Crystal; Symmetry; System; Method; Remark; Result; expt.
U3O8; Cmmm, orthorhombic; ε_biax = +1.5% in the (010) plane; HSE06; -; net magnetization 0.2 Bohr magnetons per atom; -
Na3ClBr2; P-3m1, trigonal; -; SCAN+rVV10; -; average volume per atom 24 Å³ per atom; -
SnGeBi4Te8; Cm; -1.5% uniaxial strain along [010]; vdW-DF-C09; -; average volume per atom 32 Å³ per atom; -
MnCo2Sn; I4/mmm, tetragonal; -; PBEsol; not the ground state; "density of electronic states g(E) within roughly 0.4 eV on either side of the Fermi level 0.792 states/eV per atom; highest spin magnetic moment among all atomic sites 3.225 Bohr magnetons; MAE per atom (> 0 for easy axis) 0.102 meV per atom; uniaxial magnetocrystalline anisotropy constant Ku (positive for easy axis) 1.276 MJ/m³; orbital part of the moment on the most strongly magnetic element 0.028 Bohr magnetons"; MnCo2Sn (L2_1, Fm-3m): ordered moment 4 μB (for Mn)